At the HSE06 level, the vacancy–Zn complex (v_Al–Zn_Al) in wurtzite AlN [P6_3mc] (remark: Zn_Al–v_Al(+1) can rearrange into a lower defect; Zn_Al–v_Al can rearrange into a lower defect; another spin is within 0.1 eV) shows a M_tot (q = +1) of 3 μB.
According to r²SCAN, the (01-12) surface plane of HfPdF6 [R-3] (terminated by F over 2 F, from the bulk band edges) has a conduction band minimum below the vacuum level of 5.90 eV.
According to HSE06, O vacancy in Bi12GeO20 [I23] (site 8c at 0.1 0.1 0.1) (remark: further charges may be stable) has a trap level Et − Ev (2+/0) of 2.49 eV and a trap depth Ec − Et (2+/0) of 1.14 eV.
At the r²SCAN level, the (100) surface plane of CrO2 [Pnma] (terminated by O over Cr) shows a work function Φ of 6.54 eV.
At the r²SCAN+rVV10 with HSE06 band edges level, a missing S atom (v_S) in ThK2SeS2 [C2/m] (remark: further charges may be stable) shows a spectral width of the emission at room temperature (h⁺ capture, initial q = +1) of 0.48 eV.
At the r²SCAN level, the (001) surface plane of Ga3PdSr [Cmcm] (terminated by SrPdGa over 2 Ga and, on the other side, terminated by 2 Ga over SrPdGa) shows a mean surface energy γ of 1.07 J/m² and an isotropic part of the mean tensile surface stress of 0.3 N/m.
At the r²SCAN level, the (100) surface of Cs3U2O6(PO4) [C2/c] (ending in O over O, O and CsUP, from the bulk band edges) shows a conduction band minimum below the vacuum level of 3.52 eV.
According to r²SCAN+rVV10 with HSE06 band edges, a missing B atom (v_B) in BPS4 [I222] (under the most favorable growth conditions for the defect) has a defect formation energy at the valence band maximum (q = +1) of 1.47 eV, a defect formation energy at the valence band maximum (q = 0) of 2.12 eV, a defect formation energy at the valence band maximum (q = -1) of 2.86 eV, a defect formation energy at the valence band maximum (q = -2) of 5.76 eV and a defect formation energy at the valence band maximum (q = -3) of 8.96 eV.